Density, by material and method

zinc-blende BP. Measurements give 2.9 g/cm³. Calculations give 3.06 g/cm³ with LDA, 2.953 g/cm³ with GGA-PBE and 2.97 g/cm³ with r²SCAN.

PdS2 (Pbca). In the lab it is 4.91 g/cm³, 4.75 g/cm³ and 4.71 g/cm³ (orthorhombic). Calculations give 5.054 g/cm³ with GGA-PBEsol, 5.371 g/cm³ with LDA and 4.27 g/cm³ with HSE.

bismuthinite (Bi2S3) (Pnma). In the lab it is 6.78 g/cm³ (bismuthinite). Calculations give 6.41 g/cm³ with GGA-PBE, 7.038 g/cm³ with GGA-PBEsol and 6.55 g/cm³ with r²SCAN.

monoclinic H6TeO6. In the lab it is 3.158 g/cm³. Calculations give 3.18 g/cm³ with r2SCAN+rVV10.